DFT results

compound, space group, case, functional, result, experiment
VSn2S3Se3, Cm, "sheet, 1 layer", DFT-LDA, magnetic moment 0.05 Bohr magnetons per atom, -
LiF, Fm-3m, "(110) surface, 10.1 Å film", rSCAN, conduction band minimum below the vacuum level 0.72 eV, "LiF (Fm-3m): electron affinity 1 eV (nanostructure, 15 nm nanocrystalline film on Si(001), not epitaxial, (e)"